DFT results

Q: What does r²SCAN give for As1 Hg1 In1 Se1 (R3m, no. 160)?
A: The E_form is -0.3 eV atom⁻¹.

Task: estimate the HSE06 result for VW2MoSi8 (P4/mmm).
Answer: E_form -0.4 eV atom⁻¹

Task: estimate the r2SCAN-L result for Cd2 Hg1 Mg1 Se4 (P3m1, no. 156).
Answer: E_form -0.7 eV atom⁻¹

Q: What does PBEsol give for Ag1 Cu1 In2 Te4 (I-4, no. 82)?
A: The E_form is -0.2 eV atom⁻¹.